First-principles data

orthorhombic Al₃Co₂NbTi₂ (space group Pmm2) by DFT-PBE => net moment 0.16 μB per atom
tetragonal Co₇Mn (space group P4/mmm), -2.4% biaxial strain parallel to (001) by DFT-PBEsol => strain normal to the (001) plane 2.396 %